Gd6IrAg2 in P-62m; r2SCAN; ρ: 9.21 g/cm^3; cohesive energy per atom: 4.46 eV atom⁻¹; electronic density of states at the Fermi level N(EF): 0.82 per eV per atom